Calculated properties

r²SCAN+rVV10 predicts that AgZnAuSiTe4 (space group I-4) (temperature: 300) has a c-axis lattice thermal conductivity at 300 K from the Boltzmann transport equation with r2SCAN of 0.35 W/(m·K).